First-principles data

Calculations on Pd3Cu3Sn2 (R3m) with r²SCAN+rVV10 yield a mean density of states in a window of roughly ±0.2 eV centred on EF of 0.325 states/eV per atom. Measurements on MnNi3 (Pm-3m) find an ordered moment of 3.2 μB (for Mn, ordered alloy). With LDA, we obtain for L12 MnNi3 a mean density of states in a window of roughly ±0.2 eV centred on EF of 1.220 states/eV per atom, a near-EF spin polarization of 19.82 % and a highest spin moment of any atom of 2.721 μ_B. With LDA, we obtain for Ta2VN3 (P-3m1) (at 1.5 GPa) a mean density of states in a window of roughly ±0.2 eV centred on EF of 0.548 states/eV per atom. With PBE, we obtain for rocksalt titanium(IV) carbide (Fm-3m) a mean density of states in a window of roughly ±0.2 eV centred on EF of 0.150 states/eV per atom and a mean Fermi velocity ⟨vF⟩ of 5.708 10⁵ m/s. With r²SCAN+D3(BJ), we obtain for AgGaS2 (P3m1) a mean density of states in a window of roughly ±0.2 eV centred on EF of 0.683 states/eV per atom. Calculations on RuCo6Ni (Pm) (-0.75% uniaxial strain along [001]) with PBEsol yield a mean density of states in a window of roughly ±0.2 eV centred on EF of 1.368 states/eV per atom, a near-EF spin polarization of -35.39 %, a highest spin moment of any atom of 1.653 μ_B, a strain energy Es of 0.808 meV atom⁻¹ and a uniaxial normal stress (compression negative) of -2.836 GPa. With LDA, we obtain for GeGa2Te4 (R-3m) (at 3 GPa) a mean density of states in a window of roughly ±0.2 eV centred on EF of 0.502 states/eV per atom. With PBEsol, we obtain for TiCoNi2Ge4 (Pm) a mean density of states in a window of roughly ±0.2 eV centred on EF of 0.663 states/eV per atom. Calculations on orthorhombic nickel monogermanide with LDA (VWN) yield a mean density of states in a window of roughly ±0.2 eV centred on EF of 0.277 states/eV per atom. Calculations on corundum-type dititanium trioxide (R-3c) (+0.5% uniaxial strain along [11-20]) with PBE (remark: doubtful) yield a mean density of states in a window of roughly ±0.2 eV centred on EF of 0.410 states/eV per atom. Calculations on Hf2VRh (P4/mmm) with WC yield a mean density of states in a window of roughly ±0.2 eV centred on EF of 1.046 states/eV per atom and a mean Fermi velocity ⟨vF⟩ of 3.218 10⁵ m/s. With PBE, we obtain for NiCu (Pm-3m) (remark: doubtful) a mean density of states in a window of roughly ±0.2 eV centred on EF of 1.228 states/eV per atom and a near-EF spin polarization of -40.37 %. Calculations on WTiS3Se (P3m1) with GFN1-xTB (tight binding) (remark: doubtful: it relaxed to a cell whose proportions differ from the given one's by over 8%) yield a mean density of states in a window of roughly ±0.2 eV centred on EF of 0.531 states/eV per atom. With MS2, we obtain for Na2Zn3GeAs4 (C222) (remark: doubtful) a mean density of states in a window of roughly ±0.2 eV centred on EF of 0.110 states/eV per atom. With WC, we obtain for ordered CdGa1.5Al1.5 (P-4m2) a mean density of states in a window of roughly ±0.2 eV centred on EF of 0.370 states/eV per atom. With PBE, we obtain for Ag2Pb3 (P-3m1) a mean density of states in a window of roughly ±0.2 eV centred on EF of 0.493 states/eV per atom.